Computed values

PET-OMat-S (machine-learned potential) run on AgCuAl2 (space group P-6m2, #187) (remark: without LO-TO splitting) finished: maximum zone-center phonon frequency (no LO-TO splitting) = 280 cm⁻¹
PBEsol run on PbBiInTe4 (space group I-4m2, #119) (remark: doubtful) finished: density of states within about 0.2 eV of the Fermi energy = 0.292 states/eV per atom
SevenNet-0 (machine-learned potential) run on Sn2SbNbO6 (space group P4/mmm, #123) finished: lowest zone-centre optic mode frequency (negative when imaginary) = -182.9 cm⁻¹
TASK run on GaAl2As3 (space group I-4m2, #119) finished: conduction-band effective mass = 0.20 m_e